We ran r2SCAN on AgPd3Te (P21/m, #11) and found that its colour parameter L* is 79, its CIELAB a* (+ red, − green) is 0.00, its colour coordinate b* is 7 and its chroma in the CIE L*a*b* colour space is 7.
When PtRhSr6 (P-31c, #163) is calculated with r2SCAN, the colour parameter L* is 77, the CIELAB a* (+ red, − green) is 4, the colour coordinate b* is 6 and the chroma in the CIE L*a*b* colour space is 7.
We ran r2SCAN on BNi6Sr2 (Fm-3m, #225) and found that its colour parameter L* is 75, its CIELAB a* (+ red, − green) is -4, its colour coordinate b* is -3 and its chroma in the CIE L*a*b* colour space is 5.
When AuCa3 (P21/m, #11) is calculated with r2SCAN, the colour parameter L* is 87, the CIELAB a* (+ red, − green) is 0.00, the colour coordinate b* is 3 and the chroma in the CIE L*a*b* colour space is 3.
We ran r2SCAN on CoRuScTa (F-43m, #216) and found that its colour parameter L* is 77, its CIELAB a* (+ red, − green) is -1, its colour coordinate b* is -2 and its chroma in the CIE L*a*b* colour space is 2.
We ran r2SCAN on Fe6IrRh (P4/mmm, #123) and found that its colour parameter L* is 80, its CIELAB a* (+ red, − green) is 0.00, its colour coordinate b* is 4 and its chroma in the CIE L*a*b* colour space is 4.
When Sc4RhZn2In (R-3m) is calculated with r2SCAN, the colour parameter L* is 73, the CIELAB a* (+ red, − green) is 2, the colour coordinate b* is 3 and the chroma in the CIE L*a*b* colour space is 4.
We ran r²SCAN+rVV10 on AsCdSbSn (R3m, #160) and found that its colour parameter L* is 67, its CIELAB a* (+ red, − green) is 3, its colour coordinate b* is -6 and its chroma in the CIE L*a*b* colour space is 6.